Calculations on Pt3Ge(101) on a RbF(100) substrate with r²SCAN+rVV10 yield a shortest distance across of 1.97 Å and an interface dipole of 2.89 eV. With r²SCAN+rVV10, we obtain for P63/mcm Ti5Si3(10-10) on Pm-3m BaSnO3(110) a shortest distance across of 1.87 Å and an interface dipole of -0.173 eV.